First-principles data

## cadmium iron iodide CdFe2I8 (#12)
r2SCAN+U+rVV10 results
field gradient Vzz (Cd): 2.34 ×10²¹ V/m²
field gradient's asymmetry (Cd): 0.02
field gradient Vzz (Fe): -3.31 ×10²¹ V/m²
field gradient's asymmetry (Fe): 0.56

## SrPdF4 (I4/mcm)
r2SCAN results
bulk modulus: 73 GPa

## intermetallic Sc4RhPt3 (#123)
r2SCAN results
states at Fermi level with spin-orbit coupling: 0.53 per eV per atom
cohesive energy with spin-orbit coupling: 5.81 eV/atom

## lanthanum yttrium scandium selenide LaY2ScSe6 (#146)
r2SCAN+rVV10 results
distance to the next valence band: 0.04 eV